Simulation summary

Crystal & Method & Remark & Number of Bader electrons gained by the electrode per interface area [per nm²] \\
\hline
stack of monoclinic HfO2(010) between W(110) electrodes & HSE & one small model of the interface & -1.69 \\
stack of orthorhombic Hf0.5Zr0.5O2 between TiN(111) electrodes & HSE & one small model of the interface; run without spin & -6.00 \\